Computed values

crystal, case, functional, remark, result
solid Sn(C7H5O2)2(Me)2 (C7H5O2 has SMILES O=c1cccccc1[O-]), "molecular solid, space group: P21/c, formula units per primitive cell: 4", PBE0-D4//rev-vdW-DF2, "the same calculation in rev-vdW-DF2 missed its lab check on differences between like compounds; melting and decomposition are ignored; this method overstates metal-organics' vapor pressures, on average over tenfold", base-10 logarithm of the vapor pressure in Pa at 25 °C -4.8; base-10 logarithm of the vapor pressure in Pa at 125 °C 0.9; base-10 logarithm of the vapor pressure in Pa at 175 °C 2.7; base-10 logarithm of the vapor pressure in Pa at 225 °C 4.2; temperature at which the vapour pressure of the solid reaches 1 Torr 431 K
"solid Au(C12H27P)(C6H9) (C12H27P has SMILES CC(C)(C)P(C(C)(C)C)C(C)(C)C, C6H9 has SMILES [C-]#CC(C)(C)C)", "molecular crystal, space group Pna21, 4 formula units per primitive cell", PBE0-D4//rev-vdW-DF2, "the same calculation in rev-vdW-DF2 missed its lab check on differences between like compounds; melting and decomposition are ignored; this method overstates metal-organics' vapor pressures, on average over tenfold; a very soft mode may overstate the entropy and pressure", base-10 logarithm of the vapor pressure in Pa at 25 °C -4.1; base-10 logarithm of the vapor pressure in Pa at 150 °C 2.3; base-10 logarithm of the vapor pressure in Pa at 200 °C 3.9; base-10 logarithm of the vapor pressure in Pa at 250 °C 5.2; temperature at which the vapour pressure of the solid reaches 1 Torr 417 K